First-principles data

BLYP run on ordered YTe0.5S0.5 [R3m], (11-20) facet, film 9.9 angstroms in thickness (remark: doubtful: it includes the strain energy of another functional's geometry) finished: surface energy per unit area = 0.68 J m⁻²
DFT-r2SCAN run on Sr7Ba2 [P-31m], neutral Ba-on-Sr antisite defect (Ba_Sr) (next to 2 Ba and 10 Sr), 27 atoms per supercell finished: mean radial shift ⟨Δr⟩ of the defect's first neighbours (negative if inward) = 0.027 Å, greatest distance moved by any host atom = 0.036 Å
r2SCAN+D3(BJ)-ATM run on MgRhSi2 [Cmcm] finished: mean atomic volume = 14.9 Å³/atom
DFT-r2SCAN run on AlPtMnTi [F-43m], (110) facet, film 6.3 angstroms in thickness finished: workfunction = 4.55 eV